crystal & system & functional & remark & E$_{th}$ (thermochemical, 0 K) [eV] \\
\hline
the gas-phase dissociative ionization e⁻ + BMe2(NEt2) → BMe(NEt2)⁺ + CH3 + 2 e⁻ & - & PBE0-D3(BJ)//ωB97X-D3(BJ) & not checked against measurements & 9.68 \\
gas-phase dissociative ionization e⁻ + C4F10 → n-C3F7 + CF3⁺ + 2 e⁻ & parent molecule: decafluorobutane & B2GP-PLYP-D3(BJ)//ωB97X-D3(BJ) & this method's mean absolute error is over its lab check's limit & 12.79 \\
the gas-phase dissociative ionization e⁻ + WF5(SH) → WF5⁺ + SH + 2 e⁻ & - & B2GP-PLYP-D3(BJ)//ωB97X-D3(BJ) & not checked against measurements & 11.44 \\
gas-phase dissociative ionization e⁻ + HfCp(NMe2)2 → Hf(NMe2)2 + Cp⁺ + 2 e⁻ & - & ωB97M-V//ωB97X-D3(BJ) & not checked against measurements & 12.48 \\